Relaxed structures from a DFT study of Be on Ga's site at the As core of the perfect 60° dislocation in GaAs (F-43m)

They can include metastable forms and reference structures, such as a clean host or a free molecule. Learned potentials proposed many of the starting structures, and made any amorphous part.

The defect in the dipole's cell (As288BeGa287, net moment 1 μB), relaxed in r2SCAN:
576
Lattice="18.9511 -19.7375 -0.8986 22.6495 19.7375 0.508 0 0 16.0337" pbc="T T T"
As 24.823 -0.43 -0.213
As 23.017 -3.704 0.025
Ga 18.344 -2.871 0.015
Ga 25.322 -2.867 0.026
Ga 23.182 -6.167 0.148
As 16.104 -3.736 0.096
As 20.65 -16.855 0.203
Ga 23.03 -16.019 0.202
As 23.193 -13.552 0.234
As 25.61 -10.269 0.237
Ga 20.931 -9.446 0.222
As 20.875 -6.986 0.167
As 27.96 -6.917 0.216
Ga 16.272 -6.179 0.222
As 30.338 -3.431 0.196
Ga 11.654 -3.065 0.206
Ga 16.129 -16.036 0.261
As 16.283 -13.583 0.319
Ga 25.557 -12.76 0.256
Ga 18.584 -12.735 0.26
As 18.626 -10.278 0.262
Ga 27.956 -9.436 0.282
Ga 30.301 -5.988 0.28
Ga 14.082 -9.502 0.384
As 14.032 -7.086 0.388
As 11.79 -10.289 0.5
Ga 32.878 -2.735 0.494
Ga 9.489 -6.348 0.596
As 7.174 -7.036 0.706
As 9.475 -3.95 0.7
As 40.434 -0.434 0.656
As 33.504 -0.315 0.733
Ga 35.915 0.448 0.688
As 36.465 2.87 0.832
Ga 5.186 -2.848 0.859
As 5.768 -0.428 1.044
Ga 1.206 0.446 1.038
Ga 32.141 3.97 1.004
Ga 34.448 7.043 0.953
Ga 8.201 0.393 1.093
As 8.849 2.788 1.141
As 29.905 3.111 1.143
As 32.134 6.359 1.054
Ga 27.567 7.081 1.237
Ga 29.822 10.29 1.153
Ga 11.408 3.478 1.293
As 11.324 6.017 1.273
Ga 13.662 6.931 1.341
As 13.662 9.452 1.286
As 27.529 9.503 1.251
Ga 22.977 10.286 1.349
Ga 25.337 13.595 1.331
Ga 25.448 3.748 1.417
As 18.408 6.157 1.419
As 25.318 6.194 1.354
Ga 20.713 6.987 1.409
As 20.672 9.449 1.379
Ga 16.006 10.277 1.355
As 23.033 12.743 1.375
As 16.066 12.765 1.357
Ga 18.427 13.561 1.396
As 25.515 16.049 1.408
As 14.363 -0.486 1.503
As 16.258 2.843 1.488
As 23.214 2.865 1.515
Ga 18.557 3.69 1.51
As 18.624 16.025 1.454
Ga 21 16.867 1.459
Ga 16.622 0.387 1.681
As 21.375 -0.435 1.78
As 28.273 -0.354 1.784
Ga 23.627 0.427 1.753
As 19.523 -3.711 2.039
Ga 14.911 -2.86 2.045
Ga 21.798 -2.876 2.001
As 26.606 -3.653 2.075
Ga 28.95 -2.767 2.13
Ga 30.27 0.905 2.068
Ga 19.542 -16.016 2.214
Ga 22.044 -12.727 2.239
As 22.096 -10.262 2.229
Ga 24.427 -9.448 2.231
As 17.423 -7.002 2.226
As 24.391 -6.972 2.169
Ga 19.702 -6.164 2.164
Ga 26.718 -6.134 2.197
As 17.207 -16.883 2.251
As 19.714 -13.558 2.257
Ga 15.189 -12.737 2.34
As 29.122 -10.313 2.307
Ga 17.488 -9.45 2.272
As 31.478 -6.882 2.315
As 12.722 -3.791 2.294
As 15.211 -10.305 2.37
Ga 12.863 -6.22 2.367
Ga 10.644 -9.508 2.522
Ga 33.856 -6.118 2.457
As 34.016 -3.633 2.505
As 10.617 -7.105 2.577
Ga 36.453 -2.859 2.565
Ga 6.084 -6.202 2.738
As 36.972 -0.429 2.679
Ga 39.355 0.422 2.666
As 6.177 -3.768 2.835
Ga 8.48 -3.082 2.769
Ga 32.574 0.733 2.781
Ga 35.467 3.791 2.856
As 35.544 6.213 2.936
As 2.296 -0.41 3.027
As 33.176 3.088 2.977
As 9.105 -0.724 3.067
Ga 4.685 0.44 3.051
As 5.217 2.871 3.1
Ga 7.662 3.634 3.144
Ga 31 7.122 3.081
As 30.97 9.525 3.135
Ga 28.763 3.908 3.165
As 7.765 6.123 3.169
As 28.722 6.316 3.224
Ga 10.145 6.896 3.256
As 24.117 9.461 3.345
Ga 12.491 10.323 3.27
Ga 26.398 10.311 3.271
As 26.434 12.748 3.317
As 12.684 2.721 3.356
As 26.6 2.918 3.427
As 14.885 6.132 3.372
As 21.885 6.164 3.418
Ga 17.212 6.974 3.409
Ga 24.163 7.011 3.362
As 17.183 9.451 3.369
Ga 19.512 10.269 3.383
As 19.576 12.735 3.397
Ga 21.905 13.569 3.389
Ga 24.441 16.896 3.427
Ga 13.196 0.255 3.476
As 19.767 2.863 3.539
Ga 15.001 3.647 3.451
Ga 22.04 3.707 3.503
As 22.105 16.026 3.45
As 17.876 -0.436 3.733
Ga 20.142 0.415 3.729
Ga 27.045 0.503 3.738
As 24.826 -0.428 3.799
As 23.017 -3.703 4.035
Ga 18.32 -2.868 4.011
Ga 25.323 -2.866 4.036
As 16.074 -3.724 4.075
As 20.652 -16.855 4.208
Ga 23.033 -16.02 4.207
As 23.195 -13.553 4.242
As 25.61 -10.269 4.246
Ga 20.932 -9.446 4.231
As 20.876 -6.986 4.176
As 27.961 -6.918 4.226
Ga 16.26 -6.168 4.218
Ga 23.183 -6.166 4.158
As 30.338 -3.432 4.204
Ga 16.13 -16.039 4.269
As 16.285 -13.586 4.327
Ga 25.559 -12.76 4.268
Ga 18.585 -12.734 4.268
As 18.628 -10.277 4.271
Ga 27.958 -9.439 4.293
Ga 30.302 -5.989 4.289
Ga 14.068 -9.465 4.37
As 14.004 -7.037 4.357
Ga 11.656 -3.018 4.371
As 11.177 -0.64 4.396
As 11.787 -10.279 4.505
Ga 32.878 -2.736 4.503
Ga 9.477 -6.36 4.613
As 7.166 -7.044 4.72
As 9.481 -3.976 4.734
As 40.434 -0.436 4.656
As 33.505 -0.315 4.741
Ga 35.916 0.448 4.695
As 36.466 2.87 4.839
Ga 5.182 -2.852 4.867
Ga 1.206 0.446 5.033
Ga 32.142 3.974 5.012
Ga 34.448 7.051 4.959
As 5.738 -0.438 5.06
Ga 8.172 0.34 5.058
As 32.135 6.363 5.061
As 8.838 2.754 5.151
As 29.906 3.113 5.151
Ga 27.564 7.078 5.246
Ga 29.818 10.285 5.163
Ga 11.37 3.46 5.312
As 11.322 6.008 5.284
As 13.66 9.45 5.296
As 27.526 9.499 5.26
Ga 25.337 13.593 5.338
Ga 25.445 3.746 5.425
As 18.408 6.158 5.428
As 25.315 6.191 5.362
Ga 13.658 6.929 5.353
Ga 20.714 6.987 5.418
As 20.672 9.448 5.387
Ga 16.005 10.276 5.364
Ga 22.977 10.285 5.357
As 23.033 12.742 5.382
As 16.066 12.764 5.366
Ga 18.426 13.56 5.404
As 25.513 16.045 5.413
As 16.257 2.842 5.501
As 23.21 2.864 5.523
Ga 18.557 3.692 5.519
As 18.624 16.024 5.461
Ga 21 16.866 5.464
As 14.447 -0.523 5.629
Ga 16.682 0.394 5.71
As 21.349 -0.434 5.778
As 28.275 -0.353 5.793
Ga 23.609 0.424 5.755
As 19.51 -3.708 6.036
Ga 21.787 -2.875 6.004
As 26.607 -3.653 6.083
Ga 14.937 -2.918 6.085
Ga 28.951 -2.767 6.139
Ga 30.272 0.908 6.078
Ga 19.543 -16.018 6.221
Ga 22.045 -12.728 6.246
As 22.097 -10.263 6.237
Ga 24.427 -9.448 6.24
As 17.413 -6.997 6.225
As 24.391 -6.972 6.178
Ga 19.695 -6.162 6.167
Ga 26.719 -6.134 6.206
As 17.209 -16.887 6.257
As 19.716 -13.559 6.264
Ga 15.186 -12.727 6.338
As 29.122 -10.321 6.319
Ga 17.484 -9.446 6.275
As 31.478 -6.885 6.325
As 15.202 -10.292 6.357
Ga 12.873 -6.268 6.391
As 12.755 -3.857 6.361
Ga 10.641 -9.516 6.535
Ga 33.855 -6.12 6.465
As 34.016 -3.634 6.513
As 10.614 -7.117 6.59
Ga 36.453 -2.86 6.572
Ga 6.077 -6.204 6.75
As 36.975 -0.43 6.686
Ga 39.359 0.419 6.671
As 6.165 -3.772 6.848
Ga 8.468 -3.085 6.786
Ga 32.576 0.734 6.789
Ga 35.468 3.793 6.862
As 35.544 6.216 6.941
As 2.267 -0.412 7.032
Ga 4.643 0.442 7.047
As 33.177 3.09 6.983
As 9.059 -0.721 7.105
As 5.21 2.867 7.107
Ga 30.999 7.118 7.09
As 30.967 9.519 7.144
Ga 7.661 3.62 7.153
Ga 28.762 3.906 7.172
As 7.765 6.114 7.177
As 28.72 6.313 7.232
Ga 10.145 6.884 7.269
Ga 12.49 10.32 7.28
Ga 26.396 10.308 7.28
As 26.428 12.744 7.327
As 12.672 2.708 7.367
As 26.599 2.917 7.435
As 14.881 6.125 7.382
As 21.883 6.163 7.427
Ga 17.208 6.969 7.419
Ga 24.162 7.009 7.371
As 17.181 9.447 7.377
As 24.115 9.459 7.354
Ga 19.51 10.266 7.391
As 19.573 12.732 7.404
Ga 21.903 13.566 7.396
Ga 24.436 16.892 7.432
Ga 13.154 0.247 7.534
As 19.765 2.862 7.549
Ga 14.994 3.639 7.465
Ga 22.039 3.706 7.512
As 22.1 16.024 7.457
Ga 27.039 0.5 7.742
As 17.887 -0.44 7.768
As 24.818 -0.429 7.801
Ga 20.15 0.415 7.75
As 23.012 -3.703 8.038
Ga 18.335 -2.874 8.025
Ga 25.319 -2.866 8.041
As 16.096 -3.741 8.111
As 20.65 -16.856 8.217
Ga 23.03 -16.02 8.215
As 23.194 -13.553 8.25
Ga 20.929 -9.446 8.237
As 20.873 -6.985 8.179
As 27.961 -6.92 8.235
Ga 16.268 -6.184 8.237
Ga 23.18 -6.166 8.164
As 30.339 -3.432 8.213
Ga 16.131 -16.039 8.272
As 16.284 -13.585 8.325
Ga 25.559 -12.763 8.275
Ga 18.584 -12.733 8.274
As 18.624 -10.275 8.275
As 25.61 -10.272 8.254
Ga 27.958 -9.441 8.303
Ga 30.302 -5.99 8.298
Ga 14.076 -9.495 8.379
As 14.021 -7.076 8.37
Ga 11.642 -3.04 8.387
As 11.137 -0.669 8.44
As 11.787 -10.289 8.514
Ga 32.88 -2.735 8.511
Ga 9.473 -6.369 8.624
As 7.162 -7.051 8.729
As 40.427 -0.436 8.668
As 33.508 -0.315 8.749
Ga 35.92 0.447 8.703
As 9.466 -3.987 8.751
As 36.467 2.87 8.846
Ga 5.166 -2.857 8.876
Ga 1.195 0.447 9.044
Ga 32.141 3.97 9.02
Ga 34.447 7.043 8.968
As 5.669 -0.438 9.057
Ga 8.082 0.312 9.083
As 32.134 6.358 9.07
As 8.816 2.726 9.161
As 29.905 3.11 9.158
Ga 29.815 10.279 9.171
Ga 11.353 3.419 9.335
As 11.32 5.983 9.298
Ga 27.563 7.076 9.254
As 13.658 9.443 9.305
As 27.523 9.496 9.268
Ga 25.33 13.589 9.347
Ga 25.445 3.745 9.433
As 18.404 6.152 9.437
As 25.315 6.19 9.371
Ga 13.652 6.918 9.365
Ga 20.71 6.983 9.427
As 20.669 9.444 9.395
Ga 16.002 10.271 9.373
Ga 22.973 10.282 9.365
As 23.027 12.738 9.391
As 16.064 12.761 9.374
Ga 18.424 13.558 9.412
As 25.501 16.04 9.423
As 16.249 2.833 9.512
As 23.211 2.863 9.531
Ga 18.552 3.685 9.529
As 18.621 16.023 9.469
Ga 20.996 16.864 9.472
As 14.406 -0.529 9.713
Ga 16.656 0.382 9.734
As 21.36 -0.435 9.792
As 28.272 -0.355 9.798
Ga 23.617 0.424 9.765
As 19.52 -3.71 10.05
Ga 21.795 -2.876 10.015
As 26.604 -3.654 10.089
Ga 14.945 -2.92 10.111
Ga 28.949 -2.768 10.145
Ga 30.271 0.903 10.081
Ga 19.541 -16.019 10.23
As 22.094 -10.263 10.244
Ga 24.425 -9.449 10.246
As 17.421 -7.001 10.243
As 24.389 -6.972 10.184
Ga 19.701 -6.165 10.177
Ga 26.717 -6.134 10.212
As 17.206 -16.882 10.266
As 19.713 -13.559 10.272
Ga 15.191 -12.745 10.345
Ga 22.043 -12.729 10.254
As 29.122 -10.325 10.327
Ga 17.488 -9.451 10.286
As 31.478 -6.886 10.333
As 12.775 -3.905 10.341
As 15.213 -10.316 10.362
Ga 12.877 -6.312 10.39
Ga 10.639 -9.528 10.544
Ga 33.855 -6.12 10.474
As 34.017 -3.635 10.522
As 10.609 -7.131 10.6
Ga 36.454 -2.86 10.582
As 36.975 -0.429 10.697
Ga 39.359 0.422 10.685
Ga 6.074 -6.206 10.756
Ga 8.461 -3.057 10.792
Ga 32.575 0.732 10.796
As 6.165 -3.775 10.853
Ga 35.467 3.789 10.871
As 35.544 6.21 10.949
As 2.254 -0.412 11.046
As 33.176 3.086 10.992
As 9.056 -0.708 11.093
Ga 4.621 0.449 11.06
As 5.206 2.869 11.116
Ga 30.997 7.112 11.098
Ga 7.662 3.62 11.158
Ga 28.762 3.902 11.181
As 7.763 6.112 11.186
As 28.719 6.309 11.24
As 30.965 9.512 11.152
Ga 10.145 6.877 11.276
Ga 12.489 10.318 11.288
Ga 26.394 10.307 11.288
As 26.426 12.743 11.334
As 12.67 2.672 11.408
As 26.598 2.915 11.443
As 14.877 6.117 11.392
As 21.883 6.162 11.435
Ga 17.204 6.965 11.428
Ga 24.161 7.009 11.379
As 17.179 9.443 11.386
As 24.113 9.458 11.362
Ga 19.508 10.264 11.399
As 19.57 12.73 11.413
Ga 21.899 13.565 11.405
Ga 24.425 16.891 11.439
Ga 14.989 3.628 11.482
Ga 22.039 3.706 11.52
As 22.093 16.023 11.467
As 19.766 2.862 11.557
As 17.892 -0.439 11.78
As 24.823 -0.43 11.811
Ga 13.305 0.251 11.755
Ga 20.154 0.415 11.758
Ga 27.043 0.5 11.751
As 23.016 -3.704 12.049
Ga 18.341 -2.872 12.035
As 16.101 -3.732 12.132
Ga 25.322 -2.867 12.05
As 20.648 -16.855 12.228
Ga 23.028 -16.021 12.224
Ga 20.93 -9.447 12.247
As 20.874 -6.986 12.191
As 27.959 -6.918 12.241
Ga 16.27 -6.18 12.25
Ga 23.181 -6.167 12.173
As 30.337 -3.432 12.22
Ga 16.13 -16.038 12.285
As 16.282 -13.585 12.342
As 23.192 -13.553 12.259
Ga 25.557 -12.762 12.282
Ga 18.584 -12.736 12.284
As 18.626 -10.279 12.287
As 25.609 -10.27 12.261
Ga 27.956 -9.438 12.307
Ga 30.301 -5.989 12.305
Ga 14.087 -9.523 12.381
As 14.039 -7.112 12.362
Ga 11.701 -3.209 12.399
As 11.789 -10.294 12.524
Ga 32.878 -2.735 12.519
As 11.255 -0.833 12.519
Ga 9.466 -6.384 12.635
As 7.155 -7.061 12.735
As 9.461 -4 12.745
As 40.431 -0.435 12.683
Ga 35.918 0.447 12.713
As 33.506 -0.315 12.758
Ga 5.157 -2.852 12.869
As 36.466 2.87 12.856
Ga 8.076 0.334 13.045
Ga 32.141 3.968 13.028
Ga 34.447 7.039 12.976
As 5.674 -0.43 13.06
Ga 1.202 0.447 13.066
As 32.133 6.356 13.079
As 8.824 2.734 13.169
As 29.905 3.109 13.167
Ga 29.812 10.271 13.179
As 11.32 5.986 13.308
Ga 27.562 7.072 13.262
As 13.658 9.444 13.313
As 27.52 9.491 13.276
Ga 11.386 3.429 13.381
Ga 25.445 3.744 13.442
As 18.408 6.159 13.445
As 25.313 6.188 13.379
Ga 13.652 6.92 13.374
Ga 20.713 6.987 13.435
As 20.671 9.448 13.403
Ga 16.002 10.272 13.382
Ga 22.974 10.284 13.374
As 23.027 12.74 13.399
As 16.065 12.761 13.383
Ga 18.425 13.559 13.421
Ga 25.33 13.591 13.354
As 25.495 16.044 13.428
As 16.262 2.84 13.524
As 23.211 2.863 13.539
Ga 18.557 3.694 13.537
As 18.623 16.023 13.48
Ga 20.998 16.866 13.484
As 21.364 -0.435 13.801
As 28.273 -0.355 13.808
Ga 16.705 0.391 13.763
Ga 23.62 0.424 13.772
As 14.449 -0.445 13.891
Ga 21.796 -2.877 14.025
As 19.521 -3.711 14.062
As 26.605 -3.654 14.099
Ga 14.952 -2.871 14.119
Ga 30.27 0.904 14.092
Ga 19.541 -16.017 14.241
As 24.39 -6.972 14.193
Ga 19.701 -6.164 14.188
Ga 26.717 -6.134 14.22
Ga 28.95 -2.768 14.154
As 17.206 -16.883 14.277
As 19.713 -13.558 14.282
Ga 22.043 -12.729 14.264
As 22.095 -10.263 14.254
As 29.121 -10.315 14.332
Ga 17.486 -9.453 14.296
Ga 24.425 -9.448 14.255
As 17.422 -7.005 14.252
As 31.477 -6.883 14.34
As 12.851 -4.007 14.348
Ga 15.189 -12.735 14.362
As 15.207 -10.303 14.389
Ga 12.918 -6.392 14.398
Ga 33.855 -6.119 14.482
As 34.016 -3.634 14.53
Ga 10.638 -9.531 14.553
As 10.622 -7.134 14.604
Ga 36.453 -2.859 14.591
As 36.973 -0.429 14.706
Ga 39.357 0.422 14.696
Ga 6.069 -6.215 14.761
Ga 8.425 -3.101 14.777
Ga 32.574 0.733 14.806
As 6.133 -3.782 14.851
Ga 35.467 3.79 14.881
As 33.176 3.087 15.002
As 35.544 6.212 14.96
As 11.353 -0.843 15.139
As 8.93 -0.702 15.087
As 2.282 -0.411 15.064
Ga 4.662 0.447 15.087
As 5.208 2.873 15.126
Ga 30.997 7.111 15.107
Ga 7.655 3.625 15.155
Ga 28.762 3.903 15.19
As 7.763 6.117 15.193
As 28.719 6.31 15.249
As 30.964 9.512 15.161
Ga 10.143 6.894 15.277
Ga 12.49 10.323 15.294
Ga 26.394 10.305 15.297
As 26.422 12.741 15.342
As 12.685 2.613 15.414
As 14.879 6.116 15.397
As 21.885 6.165 15.444
Ga 17.204 6.966 15.436
Ga 24.163 7.01 15.388
As 17.18 9.445 15.394
As 24.113 9.458 15.37
Ga 19.509 10.266 15.408
As 19.574 12.732 15.422
Ga 21.903 13.567 15.415
As 26.598 2.915 15.452
Ga 14.968 3.623 15.483
Ga 22.042 3.709 15.529
As 22.101 16.025 15.478
Ga 24.437 16.894 15.454
Be 13.222 0.387 15.621
As 19.771 2.864 15.565
As 17.926 -0.437 15.798
Ga 20.176 0.42 15.775
Ga 27.043 0.5 15.76
